DFT results

DFT (PBEsol) predicts that ScY3Ga2N6 [P3m1] (on the lattice of ScIn3Ga2N6) (remark: without LO-TO splitting) has a highest-frequency Γ mode without LO–TO splitting of 747 cm-1.
DFT-LDA gives BiPTe2S [P2/m, no. 10] (remark: without LO-TO splitting) a highest-frequency Γ mode without LO–TO splitting of 272 cm-1.
DFT (PBEsol) gives Li2Sn2BrCl5 [P1] (remark: without LO-TO splitting) a highest-frequency Γ mode without LO–TO splitting of 294 cm-1.
r2SCAN+D3(BJ) predicts that Hf2NbSe6 [R-3, no. 148] (remark: without LO-TO splitting) has a highest-frequency Γ mode without LO–TO splitting of 248 cm-1.
rVV10 gives Sn2ZrF8 [C2/m, no. 12] (-1.2% biaxial strain in the (001) plane) (remark: without LO-TO splitting) a highest-frequency Γ mode without LO–TO splitting of 570 cm-1.
r2SCAN meta-GGA predicts that BaSrNb2O6 [Fm-3m, no. 225] (at 10 GPa) (remark: without LO-TO splitting) has a highest-frequency Γ mode without LO–TO splitting of 790 cm-1.
DFT (PBEsol) predicts that B2PSb [R3m, no. 160] (remark: without LO-TO splitting) has a highest-frequency Γ mode without LO–TO splitting of 767 cm-1.
PET-MAD-S 1.6 (machine-learned potential) gives PtGeTe [Pmn21, no. 31] (remark: without LO-TO splitting) a highest-frequency Γ mode without LO–TO splitting of 240 cm-1.